DFT results

Si-N cleavage reaction in the SiN_x wet etch by aqueous H₃PO₄ (model cluster SiF₃-NHSiF₃), 1 M etchant, 3 more waters treated explicitly, associative channel | LC-ωPBE-D3(BJ)/SMD//B3LYP-D4 (remark: this method missed its lab check) | Gibbs energy of the third intermediate relative to the separated reactants (adduct, 25 °C): -18.5 kJ/mol | Gibbs energy of the fourth transition state relative to the separated reactants (Si-N breaks and H transfer, 25 °C): -1.5 kJ/mol | Gibbs energy of the product complex relative to the separated reactants (25 °C): -15.8 kJ/mol
4H-SiC(11-20) with all other surface sites terminated by H, reaction SiH3CH3(g) → SiH2CH3* + H* (dissociative adsorption; SiH2CH3 goes to the C atom and H to the Si atom) at two bonded surface atoms (bare Si and bare C), calculated in a cell of 1.07 square nanometers | transition-state theory on HSE06-D3(BJ)//r2SCAN+rVV10 (remark: r2SCAN+rVV10 missed its lab check on barriers) | log10 of the rate of crossing the barrier in s⁻¹ (from the gas at 1 Torr, per free site, 1100 °C): 3.2 | log10 of the rate of crossing the barrier in s⁻¹ (from the gas at 1 Torr, per free site, 1350 °C): 3.1 | log10 of the rate of crossing the barrier in s⁻¹ (from the gas at 1 Torr, per free site, 1600 °C): 3.0 | log10 of the rate constant of crossing the barrier in s⁻¹ (from the adsorbed state, 1100 °C): 10.7 | log10 of the rate constant of crossing the barrier in s⁻¹ (from the adsorbed state, 1350 °C): 10.9 | log10 of the rate constant of crossing the barrier in s⁻¹ (from the adsorbed state, 1600 °C): 10.9
a-Ga-Zn-O (cation ratio Ga:Zn = 2:1), O atom (bonded to 3 Ga at 1.84 to 1.94 Å), quenched, defect-free, sample ID 4 | LAK on r2SCAN geometries (remark: such values missed their lab check; a learned potential made the glass) | quadrupole coupling C_Q of ¹⁷O: 3.94 MHz
diamond cubic Si (space group No. 227), Bi-Se pair (Bi_{Si}–Se_{Si}), spin magnetic moments of 0 and 1 μB in charge states +1 and 0, respectively | r²SCAN (remark: it has rearranged away from the named sites; such barriers missed their lab check, and real ones can be far lower) | Marcus capture barrier (electron capture at charge +1): 0.04 eV | Marcus capture barrier (hole capture at charge 0): 2.41 eV
H_i near the HfO₂/SiO₂/Si₀.₇₅Ge₀.₂₅(001) interface (Si₀.₇₅Ge₀.₂₅ strained to Si), 0.3 Å into the amorphous SiO2 from interface 4, the lower (001) face of Si0.75Ge0.25 against SiO2, bonded to 1 O at charge +1, bonded to 1 Si at charge -1 | HSE06 (remark: one site in one model; one charge is only metastable; its rebonding leaves an atom further out short of a bond; its depth differs with its charge; this method missed its lab check; includes rebonding) | vertical level above valence band of Si0.75Ge0.25 (charge 0 to +1): 0.01 eV | relaxation energy after the vertical transition (charge 0 to +1): 0.99 eV | mass-weighted displacement ΔQ between the charge states (+1/0): 8.4 amu^½ Å
reactant complex of the gas-phase abstraction Ru(cod)(CO)3 + NH2 → Ru(cyclo[CH2CH2CHCHCH2CHCHCH])(CO)3 + NH3, doublet; cod: 1,5-cyclooctadiene | ωB97M-V//ωB97X-D3(BJ) (remark: not checked against measurements) | enthalpy at 298 K relative to the separated reactants: -11.1 kJ/mol
Zn2SnO4 (space group P4122), Gd on Sn's site | DD-RSH-CAM (remark: a charge may not be stable; the host's gap may be too wide; this method missed its lab check; 4f levels left out) | transition level above valence band (0/-1): 1.90 eV | transition level below conduction band (0/-1): 2.88 eV
intermediate in the insertion reaction ZrF₄ + SiF₂ → Zr(SiF₃)F₃ in the gas phase, 2S+1 = 1, both reactant-side and product-side bonds present | PW6B95-D3(BJ)//ωB97X-D3(BJ) (remark: not checked against measurements) | enthalpy at 298 K relative to the separated reactants: -82.0 kJ/mol
otherwise H-covered Ge(001)-2×1, band of the antisymmetric Ge-H stretch of GeH3 bonded to Ge (4 modes per cell) at the reacting site after the step Ge2H6(g) → GeH3* + GeH3* (at the two atoms of one dimer (bare Ge and bare Ge)), 2.6 nm² cell | r2SCAN+rVV10 (remark: not checked against measurements; the product may have lower forms) | infrared intensity (per cell, field normal to the surface): 18 km/mol
a-In-Ga-O (cation ratio In:Ga = 1:2), Ga atom (bonded to 5 O; 3.18 Å from the defect) at interstitial H (charge -1; as H on metal; nearest metals Ga at 1.6 Å, Ga at 2.0 Å, Ga at 2.9 Å, Ga at 3.0 Å and In at 3.1 Å) | r²SCAN (remark: such values missed their lab check; a learned potential made the glass; usually not the lowest form at this charge; the sign means little, as η is near 1) | quadrupole coupling C_Q of ⁷¹Ga: -9.4 MHz | field-gradient asymmetry η: 0.98
a Si dangling bond (backed by two O and one Si) near the interface of SiO2 on Si(110), 1.4 Å into the amorphous SiO2 from interface 1, total charge 0, reaction: Si-H + NH3 → Si-NH2 + H2 | HSE06 + transition-state theory with a kT/h prefactor (remark: one path at one site in one model; an end point may not be fully relaxed; more than one step, with one saddle converged; not checked against measurements) | log10 of the zero-point-corrected reverse rate per second (at 125 °C): -13.4 | log10 of the zero-point-corrected reverse rate per second (at 400 °C): -2.4
GaInO₄Zn (space group No. 10), O-O pair (Oᵢ–Oᵢ), cation-ordered structure, total magnetic moment 1 μB for q = -1 and 0 μB for q = -2 | DD-r2SCAN + one-dimensional multiphonon theory with HSE06 coupling (remark: one charge is never the lowest (negative U); the pair isn't bound at some charges; other routes probably dominate; such values missed their lab check badly, and real capture can be far faster) | direct multiphonon capture cross-section at 300 K (electron capture at charge -1): 1.1e-18 cm²
BN (space group F-43m), Co on B's site, net spin 2 μB at charge 0 and 3 μB at charge -1 | HISS | mass-weighted displacement ΔQ between the charge states (0/-1): 0.69 amu^½ Å | largest displacement of an atom between the charge states (0/-1): 0.10 Å
amorphous ZrO₂ network, reaction Zr-O + H2S → Zr-SH + H-O of one molecule with one Zr-O bond, local geometry of one bond selected for a low transition state: length 2.01 Å, Zr–O–Zr angles involving it 99° and 151°, 6 O nearest neighbours at the attacked Zr, 3 Zr at the leaving O | r2SCAN+rVV10 (remark: a learned potential made the glass; other bonds change too) | zero-point correction to the energy of the molecule beside the bond before it reacts (relative to the free gas and the empty glass): 0.11 eV
β-N₄Si₃, Mg-O pair (Mg_{Si}–Oᵢ), spin-1/2 center with charge -1, near-Cs symmetry | PBEsol on HSE06 geometries | net spin on all the Mg atoms: 0.01 electrons | net spin on all the N atoms: 0.47 electrons | net spin on all the O atoms: 0.49 electrons | net spin on all the Si atoms: 0.04 electrons
AlSb (space group F-43m), Li on Al's site, in the growth that favours it most, with chemical potentials relative to the elements of -1.01 eV for Li and -0.48 eV for Al | r2SCAN+rVV10 with HSE06 band edges (remark: not checked against measurements) | formation energy with Fermi level at valence band top (charge -1): 2.22 eV | formation energy with Fermi level at valence band top (charge -2): 2.85 eV | formation energy with Fermi level in mid gap: 1.09 eV
clean In-adatom InN(0001)-(2×2) surface, reaction SiH2Cl2(g) → SiH2Cl* + Cl* (dissociative adsorption; SiH2Cl goes to the In adatom and Cl to the In rest atom) at an adatom and the nearest rest atom (bare In and bare In), cell cross-section 1.30 nm² parallel to the surface | r2SCAN+rVV10 (remark: this method missed its lab check on barriers; a lower path may exist; the path was followed in a higher electronic state) | activation barrier (from the adsorbed state): 0.56 eV | transition-state energy (relative to the separated reactants): -0.04 eV | overall barrier (largest rise from any state to a later one): 0.56 eV
a-In-Ga-O (cation ratio In:Ga = 3:1), O atom (bonded to 1 In and 2 Ga; 3.34 Å from the defect) at interstitial H (charge -1; as H on metal; nearest metals Ga at 1.6 Å, Ga at 2.9 Å, In at 2.9 Å, In at 3.0 Å and Ga at 3.2 Å) | r²SCAN (remark: such values missed their lab check; a learned potential made the glass; usually not the lowest form at this charge) | quadrupole coupling C_Q of ¹⁷O: 4.58 MHz | field-gradient asymmetry η: 0.72
B1-phase GaN with Sr occupying 4.17% and Hf occupying 4.17% of cation sites, zero stress, one Ga₄₄Sr₂Hf₂N₄₈ special quasirandom structure (SQS) | HSE06 on r2SCAN+rVV10 geometries (remark: this method missed its lab check) | theoretical band gap (counting any defect levels): 1.78 eV
InN (P63mc) with C on 1.39% of the In sites (4.5×10²⁰ cm⁻³), periodic array of neutral dopants, at the undoped r2SCAN lattice, site symmetry m, no spin-orbit coupling | r²SCAN (remark: not checked against measurements) | shift of the valence band edge on doping (aligned at the host's cores): -0.032 eV | spectral weight kept by the valence band edge: 83 % | share of the valence band edge on C: 0.0 %
α-cristobalite SiO2(101) with 4.9 single silanols per nm², In atom (in CH2In; bonded to C, and to 2 O of the surface) of the adsorbed product of the step O-InMe2* → O-In(CH2)* + CH4 (earlier: InMe3 binds at O-H and loses Me as CH4), coverage 0.61 per nm² | PBEsol ΔSCF on r2SCAN+rVV10 geometries (remark: its lab check passed, but had no case like this; its calibration, in a metal, may not carry over; the product may have lower forms) | core-level In 3d5/2 binding energy (from the vacuum level of the adsorbate-free surface, calibrated to one measured line): 450.89 eV
gaseous AsMe(NiPr2), name: (diisopropylamido)(methyl)arsenic | ωB97M-V//ωB97X-D3(BJ) (remark: not checked against measurements) | adiabatic ionization energy: 6.08 eV
an extra Ca atom in amorphous Al3O3N, charge +2, mean over cells | PBEsol on r2SCAN geometries (remark: not checked against measurements; a learned potential made the glass; the glass settles at the lowest site, which raises the barrier) | barrier to migrate 10 Å from its lowest site: 2.80 eV
the aqueous conversion of [Ti(C3H2O4)(H2O)4]⁺ (octahedral, doublet, ligand bound by 2 carboxyl O) to [Ti(C3H3O4)(OH)(H2O)3]⁺ (octahedral, doublet, ligand bound by 2 carboxyl O, protonated at carboxyl O), balanced by liquid water; ligand, in any protonation state: malonate | PBE0-D3(BJ)/SMD//B3LYP-D4 with no outer waters (remark: not checked against measurements) | standard Gibbs energy change at 25 °C: 14.1 kJ/mol
Si₂Zr (space group No. 63), Mn on the Zr site (Mn_{Zr}) | r²SCAN (remark: not checked against measurements) | solution energy (against bulk Mn and bulk Zr): 2.68 eV
wurtzite OZn, Ag-N pair (Ag_{Zn}–N_{O}), charge +1, spin 1/2, about Cs symmetry, nucleus: O with 4 Zn at 1.93 to 2.03 Å, 4.8 Å from the atom with the most spin | DD-PBE0 on HSE06 geometries (remark: this charge is never the stable one; the ground state is unsure) | isotropic ¹⁷O hyperfine coupling a: 10.9 MHz | axial ¹⁷O hyperfine coupling b (A∥ = a + 2b): 4.24 MHz | quadrupole coupling eQVzz/h of ¹⁷O: -1.57 MHz | net spin on the atom (in its Voronoi cell): -0.026 electrons
O diffusion toward the bulk at the Cu(111) surface, 9.9 O/nm² adlayer (5/cell), weakest-bound atom, subsurface ≤ 2.15 Å deep → 2.15–4.3 Å deep, most stable site of each range, rest on the surface | RPBE on rescaled rev-vdW-DF2 geometries (remark: not checked against measurements; the layer reconstructs the surface, and other reconstructions may be lower; a host atom moved far off its site; metastable, as a structure with a displaced host atom lies lower; a whole plane shifted sideways, so it may depend on the slab's size; the saddle leads to a state with a displaced host atom) | overall barrier (without zero-point energy): 0.13 eV
bare NiSi(010), in the setting Pnma, whose b is the shortest axis, Cl atom (bonded to W, and to Ni of the surface; one of 2 alike) of intact adsorbed WCl5, coverage 0.89 per nm² | r2SCAN ΔSCF on r2SCAN+rVV10 geometries (remark: not checked against measurements; the thin slab distorts; the surface is metastable, as it has a lower form; at best metastable, as a reacted form is lower) | core-level Cl 2p3/2 binding-energy shift (relative to Cl bonded to H in gaseous HCl, after adding the adsorbate-free surface's work function): -4.50 eV | initial-state part of the Cl 2p3/2 shift (relative to Cl bonded to H in gaseous HCl, after adding the adsorbate-free surface's work function): -0.15 eV | final-state (screening) part of the Cl 2p3/2 shift (relative to Cl bonded to H in gaseous HCl, after adding the adsorbate-free surface's work function): -4.35 eV
reaction Al(N(CH₃)₂)2(EtCp)* → Al(N(CH₃)₂)(EtCp)* + N(CH₃)₂* on Al-terminated Ni₂Al₃(10-11) | rev-vdW-DF2 (remark: this method missed its lab check; the barrier may be far too high, as the path may not begin at the reactant's lowest pose) | energy of the transition state relative to the gas-phase reactant: -2.57 eV
wurtzite AlN (space group No. 186), Zn on the Al site (Zn_{Al}), charge 0, spin 1/2, about C3v symmetry, nucleus: Zn with 4 N at 1.97 to 2.23 Å, part of the defect, 2.23 Å from the atom with the most spin | HSE06 | quadrupole coupling eQVzz/h of ⁶⁷Zn: 54.9 MHz | field-gradient asymmetry η: 0.00 | net spin on the atom (in its Voronoi cell): 0.046 electrons | net s spin on the atom (in its PAW sphere): -0.011 electrons | net p spin on the atom (in its PAW sphere): 0.015 electrons | net d spin on the atom (in its PAW sphere): 0.044 electrons
zinc-blende AlAs, vacancy-H pair (V_{As}–Hᵢ), charge -1, Cs symmetry, local vibrational mode: the highest of 5, mainly a stretch of Al-H | r²SCAN | share of the mode's kinetic energy (on the defect's H): 0.98 | angle of the motion from a ⟨111⟩ direction (for the defect's H): 14 degrees
a-HfO₂/ML-WS₂, O atom (bonded to 3 Hf at 2.11 to 2.18 Å; 2.3 Å from the defect's centre; 6.3 Å into the amorphous HfO2 from the other interface) at an O vacancy (charge +2; 6.2 Å into the amorphous HfO2 from the interface) in a stack | PBEsol ΔSCF on HSE06+D3(BJ) geometries (remark: atoms' shifts narrowly missed their lab check; one small model of the interface; includes a wider rearrangement of the stack) | core-level O 1s binding-energy shift (relative to the mean line inside the amorphous HfO2 without the defect): -0.12 eV | initial-state part of the O 1s shift (relative to the mean line inside the amorphous HfO2 without the defect): 0.00 eV | final-state (screening) part of the O 1s shift (relative to the mean line inside the amorphous HfO2 without the defect): -0.12 eV